Calculated properties

Compound & Space group & Case & Method & Remark & Result & lab value \\
\hline
Ag$_{2}$HgSe$_{2}$SiTe$_{2}$ & C2, no. 5 & - & HSEsol & - & volume 27.7 Å³/atom & - \\
OZn & F-43m, no. 216 & - & r2SCAN & - & theoretical band gap E$_{g}$ 1.13 eV & band gap 3.27 eV (zinc blende) \\
Ir7Pt & Fm-3m & - & r2SCAN+rVV10 & - & mean imaginary relative permittivity ε″ due to interband transitions in the 800–2500 nm range 57.0; average C$_{abs}$/V of a small sphere in water (λ = 700–1350 nm) 1.72 μm² per μm³; average C$_{abs}$/V of a small sphere in water (λ = 400–700 nm) 7.2 μm² per μm³ & - \\
CuN$_{2}$Sr$_{2}$ & I4/mmm, no. 139 & - & r2SCAN & the magnetic order is undecided & maximum magnetic moment on an individual atom 0.28 Bohr magnetons; magnetisation μ$_{0M}$ 0.13 T; absolute spin polarisation at the Fermi level 99 %; energy advantage of parallel spin alignment over the best alternative arrangement 4 meV per magnetic atom & - \\
O$_{2}$PdRb$_{2}$ (112) surface & Immm, no. 71 & - & r2SCAN & - & surface energy 0.61 J m-2 & - \\
Hf$_{5}$Na$_{4}$O$_{12}$ & P-3m1, no. 164 & - & r2SCAN & - & net spin moment 0.00 μ_B/atom & - \\
BaSrZnP2 & Cmc21 & - & r2SCAN+rVV10 & - & lattice contribution to the thermal conductivity at room temperature, maximized over direction (Boltzmann equation, r2SCAN functional) 2.37 W/m-K & - \\
monoclinic MoO$_{6}$Y$_{2}$ & - & - & HSE06 & - & ΔE$_{f}$ -3.02 eV/atom & - \\
HgMgTe$_{2}$ & R3m, no. 160 & - & HSE06 & - & theoretical minimum direct band gap 0.98 eV & - \\
ZnPo & F-43m & - & Meep, on r2SCAN+rVV10 with the gap of HSE06 & - & extinction ratio of the wire-grid polarizer at 365 nm 22.5 dB; TM transmittance of the wire grid at 365 nm 68 % & - \\
ZrPdSn & F-43m & - & r2SCAN+rVV10 & - & theoretical Kane energy parameter of the lowest vertical band-to-band transition 1.60 eV & - \\
MnS$_{4}$Zn$_{3}$ & I-42m, no. 121 & temperature: 300 & r2SCAN+rVV10 & without scattering by spins & lattice contribution to the thermal conductivity at room temperature, maximized over direction (Boltzmann equation, r2SCAN functional) 25.30 W/m-K; isotopically pure average lattice thermal conductivity at room temperature (r2SCAN, BTE) 26.83 W/m-K; r2SCAN phonon thermal conductivity in the a direction at room temperature from Boltzmann transport theory 25.30 W/m-K; κ$_{L}$ along b at room temperature (r2SCAN, phonon BTE) 25.30 W/m-K; κ$_{L}$,c(300 K) from DFT (r2SCAN) + phonon BTE 24.38 W/m-K & - \\
O$_{3}$TiTl$_{2}$ & Pnma, no. 62 & - & r2SCAN's bands fitted to HSE06's (with spin-orbit coupling) & - & E$_{CBM}$ − E$_{VBM}$ of the bands used (HSE06+SOC) 2.70 eV & - \\
β-MnNaO$_{2}$ & - & - & Boltzmann equation in r2SCAN+U & without scattering by spins & lattice thermal conductivity anisotropy κ$_{max}$/κ$_{min}$ at room temperature (r2SCAN+U, BTE) 3.88; lattice thermal conductivity along the least conductive direction at room temperature (r2SCAN+U) 6.28 W/m-K; κ$_{l}$,avg (300 K, phonon BTE, r2SCAN+U) 12.37 W/m-K & - \\
InO$_{9}$P$_{3}$ (110) surface & Cc, no. 9 & - & r2SCAN & may be polar & surface energy 1.00 J m-2 & - \\
BaGa2B2O7 & Cmcm & (100) surface & r2SCAN & - & surface energy 1.06 J m-2 & - \\
Ga$_{2}$SnTe & I-42d, no. 122 & - & r2SCAN & - & lattice contribution to the thermal conductivity at room temperature, maximized over direction (Boltzmann equation, r2SCAN functional) 9.19 W/m-K & - \\
Ga$_{2}$Mg$_{4}$Nd & P4$_{2}$/mnm, no. 136 & - & r2SCAN & - & G 23 GPa; elastic modulus (E) 59 GPa & - \\
Ag$_{8}$Na$_{3}$Rb & R3m, no. 160 & - & r2SCAN & - & G 19 GPa; elastic modulus (E) 50 GPa & - \\
Ca2AlO4 & I4/mmm & - & r2SCAN, with independent particles & - & thin-film extinction coefficient (k) at λ = 248 nm 0.00; n$_{film}$(248 nm) 1.80 & - \\
AlCo$_{3}$Fe$_{2}$ (10-12) surface & P-3m1, no. 164 & - & r2SCAN & - & surface energy 2.61 J m-2 & - \\
Cs6ReAs4 & P63mc & - & r2SCAN+rVV10 & the magnetic order is undecided & net spin moment 0.05 μ_B/atom & - \\
GeTe$_{2}$ & P-3m1, no. 164 & - & r2SCAN & - & width of the hyperbolic energy window 0.00 eV; C*$_{ab}$ 9; CIELAB L* 90; colour coordinate a* 7; b* 6; lowest plasma energy ħω_p over all polarisations 7.84 eV & - \\
O$_{8}$Sr$_{2}$Ti$_{3}$ & C2/m, no. 12 & - & strained cells' levels (r2SCAN, without spin-orbit coupling) & - & valence-band deformation potential 2.1 eV & - \\